Q: What does hybrid DFT (HSE06) give for Cᵢ[0] in AlMoTa₂N₂ (P4/nmm) (48-atom supercell, referenced to the pure elements) (remark: doubtful: it includes the strain energy of another functional's geometry)?
A: The ΔEf is 1.55 eV.

Task: estimate the hybrid DFT (HSE06) result for Mg_La[0] (site 2 of 2) in YLa₂Mg (I-4m2) (36-atom supercell, referenced to the pure elements) (remark: doubtful: it includes the strain energy of another functional's geometry).
Answer: ΔEf -0.08 eV

Task: estimate the DFT (PBEsol) result for V_Co[0] in Pt₂CoFe (Cm) (36-atom supercell, referenced to the pure elements).
Answer: ΔEf 1.54 eV

Task: estimate the BLYP result for Cd_Sn[0] in WSn₃Cd₃O₁₂ (R3) (38-atom supercell, referenced to the pure elements) (remark: doubtful: it includes the strain energy of another functional's geometry).
Answer: ΔEf 3.84 eV